Within r2SCAN, Be2GeSiN4 (I-4) is found to have a zz component of the N electric-field-gradient tensor in its principal axis system of 3.35 ×10²¹ V/m², an EFG asymmetry (N) of 0.73, a magnitude of the N quadrupole coupling constant of 1.66 MHz and a highest N NQR frequency of 1.55 MHz.
Ta8Nb2Au (C2/m) was studied in r2SCAN, where its zz component of the Nb electric-field-gradient tensor in its principal axis system equals -1.36 ×10²¹ V/m², its EFG asymmetry (Nb) equals 0.60, its magnitude of the Nb quadrupole coupling constant equals 10.5 MHz and its highest Nb NQR frequency equals 1.70 MHz.